Simulation summary

[r2SCAN+SOC] dicobalt nitride in Pnnm: μ_orb of Co (spins ∥ a) = 0.037 μ_B
[r2SCAN+SOC] V4Mn5Si in P4/mmm: m_L(Si) with spins along the c direction = -0.003 μ_B, μ_orb of Si (spins ∥ a) = -0.001 μ_B
[r2SCAN+SOC] Ti2Pd5Cu in I4/mmm: μ_orb of Ti (spins ∥ a) = -0.003 μ_B
[r2SCAN+SOC] MnCoRuGe in F-43m: Mn orbital moment for magnetization along [1 −1 1] = 0.022 μ_B, Co orbital moment for magnetization along [1 −1 1] = 0.040 μ_B, Mn orbital moment for magnetization along [110] = 0.022 μ_B
[r2SCAN+SOC] V7Fe6 in R-3m: m_L(Fe) with spins along the c direction = 0.042 μ_B, μ_orb of Fe (spins ∥ a) = 0.036 μ_B
[r2SCAN+SOC] VNiPt2 in P4/mmm: m_L(V) with spins along the c direction = -0.016 μ_B, m_L(Ni) with spins along the c direction = -0.004 μ_B, m_L(Pt) with spins along the c direction = 0.053 μ_B, μ_orb of V (spins ∥ a) = -0.014 μ_B, μ_orb of Ni (spins ∥ a) = 0.002 μ_B, μ_orb of Pt (spins ∥ a) = 0.050 μ_B
[r2SCAN+SOC] AgMnSe2 in P3m1: m_L(Mn) with spins along the c direction = 0.024 μ_B, μ_orb of Mn (spins ∥ a) = 0.016 μ_B
[r2SCAN+SOC] Sc3ZrCo8 in R3m: m_L(Zr) with spins along the c direction = -0.020 μ_B, μ_orb of Zr (spins ∥ a) = -0.021 μ_B
[r2SCAN+SOC] La2Mn2GeSi in P4mm: m_L(Mn) with spins along the c direction = 0.004 μ_B, μ_orb of Mn (spins ∥ a) = 0.003 μ_B
[r2SCAN+SOC] BaFeSi3 in I4mm: m_L(Fe) with spins along the c direction = 0.049 μ_B, μ_orb of Fe (spins ∥ a) = 0.072 μ_B
[r2SCAN+SOC] Rh2VSi in I4/mmm: m_L(V) with spins along the c direction = 0.015 μ_B
[r2SCAN+SOC] Na4Y3CrS8 in R-3m: μ_orb of Cr (spins ∥ [−0.08 −0.16 1]) = -0.020 μ_B, μ_orb of Cr (spins ∥ a) = -0.019 μ_B